Computed values

According to HSE06, Lu12Ta3TcO28 in C2 has a computed VBM–CBM gap of 2.27 eV.

According to HSE06, Rb3BiSe3 in P213 has a computed VBM–CBM gap of 2.89 eV.

According to DD-RSH-CAM with spin-orbit coupling, InAl2P3 in Cc has a computed VBM–CBM gap of 2.44 eV.

According to HSE06, double perovskite Ba2InNbO6 has a computed VBM–CBM gap of 5.20 eV.

According to HSE06, Ba24CuMo7O48 in P1 has a computed VBM–CBM gap of 1.68 eV.

At the r²SCAN level, Hf6FeGa2 in P-62m shows a computed VBM–CBM gap of 0.00 eV.

At the HSE06 level, YCu2ScTe4 in P3m1 shows a computed VBM–CBM gap of 0.95 eV.

According to HSE06, Rb2AlF5 in P4/mmm has a computed VBM–CBM gap of 8.33 eV.

At the HSE06 level, PtSc7Mo12O48 in P1 shows a computed VBM–CBM gap of 2.38 eV.

According to r²SCAN, Fe3Co4Si in I-4m2 has a computed VBM–CBM gap of 0.00 eV.

According to HSE06, Zn8PdSc15O32 in C2/m has a computed VBM–CBM gap of 2.42 eV.

According to r²SCAN, SrAu2Ga in Pnma has a computed VBM–CBM gap of 0.00 eV.

At the r2SCANh level, Ag16TiSi7S24 in P1 shows a computed VBM–CBM gap of 2.18 eV.

At the HSE06 level, MnGaF5 in C2/c shows a computed VBM–CBM gap of 4.83 eV.

At the r²SCAN level, LiNbTeO6 in R3 shows a computed VBM–CBM gap of 2.91 eV.

According to HSE06, KBa3Ga5Se10Cl2 in P1 has a computed VBM–CBM gap of 3.37 eV.

According to DD-RSH-CAM with spin-orbit coupling, GeSi7 in P-43m has a computed VBM–CBM gap of 0.91 eV.

At the r2SCAN+U+rVV10 level, HgNi2O4 in I41/amd shows a computed VBM–CBM gap of 0.26 eV.

According to r²SCAN, antifluorite Rb2Te in Fm-3m has a computed VBM–CBM gap of 2.29 eV. When Rb2Te (phase not stated) is measured, the band gap is 3.3 eV.

At the r²SCAN level, NiPtSn4 in P4/mmm shows a computed VBM–CBM gap of 0.00 eV.

At the r²SCAN level, LiZr2N3 in Cmcm shows a computed VBM–CBM gap of 0.79 eV.

According to HSE06, TlGe3SbTe5 in R3m has a computed VBM–CBM gap of 0.58 eV.

At the HSE06 level, SnTe3 in P4/mmm shows a computed VBM–CBM gap of 0.00 eV.

According to G0W0 with spin-orbit coupling, RbSb in P21/c has a computed VBM–CBM gap of 1.49 eV. Experimentally, RbSb (phase not stated) has a band gap of 0.88 eV.

At the G0W0 with spin-orbit coupling level, Ga7BSe20 in Cm shows a computed VBM–CBM gap of 1.89 eV.

According to HSE06, PbY2Te4 in P2/m has a computed VBM–CBM gap of 1.73 eV.

According to r2SCAN0, Ba3BiMg8(PO4)8 in P-1 has a computed VBM–CBM gap of 3.45 eV.

At the r²SCAN level, Hf2InN in P6_3/mmc shows a computed VBM–CBM gap of 0.00 eV.

At the r²SCAN level, KBiO2 in C2/c shows a computed VBM–CBM gap of 2.15 eV.

At the r2SCAN+rVV10 level, half-Heusler MgPdSb shows a computed VBM–CBM gap of 0.00 eV.

According to G0W0 with spin-orbit coupling, ZnGaAsS in R3m has a computed VBM–CBM gap of 2.11 eV.

According to an optimally tuned hybrid with spin-orbit coupling, BaZnO2 in P3_121 has a computed VBM–CBM gap of 4.69 eV.